La$_{6}$GeAs$_{2}$Se$_{3}$ (C2/m, #12); r2SCAN+rVV10; maximum ρλ over the transport axes: 27.9 ×10⁻¹⁶ Ω m²
TmRh2Ge2 (I4/mmm); DFT (r2SCAN); maximum ρλ over the transport axes: 20.4 ×10⁻¹⁶ Ω m²
strontium nickel germanide (Sr$_{2}$Ni$_{3}$Ge$_{5}$) (Ibam, #72); DFT (r2SCAN); maximum ρλ over the transport axes: 23.9 ×10⁻¹⁶ Ω m²
Mg-Au-Zn compound Mg$_{6}$AuZn$_{2}$ (P-3m1, #164); DFT (r2SCAN); maximum ρλ over the transport axes: 14.5 ×10⁻¹⁶ Ω m²
Sr-Au-Ga compound SrAu$_{2}$Ga$_{3}$ (C2/m, #12); DFT (r2SCAN); maximum ρλ over the transport axes: 24.2 ×10⁻¹⁶ Ω m²
Y-Co-Zn compound Y$_{3}$Co$_{7}$Zn$_{2}$ (R-3m, #166); DFT (r2SCAN); maximum ρλ over the transport axes: 21.4 ×10⁻¹⁶ Ω m²; spin polarisation of the current: 46 %
Fe-Rh-Ir compound FeRh$_{2}$Ir$_{9}$ (P4/mmm, #123); DFT (r2SCAN); maximum ρλ over the transport axes: 10.9 ×10⁻¹⁶ Ω m²
Ni-Ru-Ga compound Ni$_{5}$RuGa$_{6}$ (Cmmm, #65); DFT (r2SCAN); maximum ρλ over the transport axes: 13.9 ×10⁻¹⁶ Ω m²
Sr2Mg16Al (R3m); DFT (r2SCAN); maximum ρλ over the transport axes: 26.0 ×10⁻¹⁶ Ω m²
scandium titanium antimonide (ScTi$_{2}$Sb) (Cmcm, #63); DFT (r2SCAN); maximum ρλ over the transport axes: 30.2 ×10⁻¹⁶ Ω m²
LaNi2In2 (C2/m); DFT (r2SCAN); maximum ρλ over the transport axes: 18.4 ×10⁻¹⁶ Ω m²
CeRu2Al10 (Cmcm); DFT (r2SCAN); maximum ρλ over the transport axes: 78.7 ×10⁻¹⁶ Ω m²
Ge$_{3}$SbTe$_{6}$ (P2$_{1}$/m, #11); r2SCAN+rVV10; maximum ρλ over the transport axes: 155 ×10⁻¹⁶ Ω m²
ZrCrP (Pnma); DFT (r2SCAN); maximum ρλ over the transport axes: 64.5 ×10⁻¹⁶ Ω m²
Hf-Ta-Fe compound Hf$_{5}$TaFe$_{6}$ (Cmmm, #65); DFT (r2SCAN); maximum ρλ over the transport axes: 27.6 ×10⁻¹⁶ Ω m²
platinum bismuth phosphide (Pt$_{4}$BiP) (C2/m, #12); DFT (r2SCAN); maximum ρλ over the transport axes: 28.6 ×10⁻¹⁶ Ω m²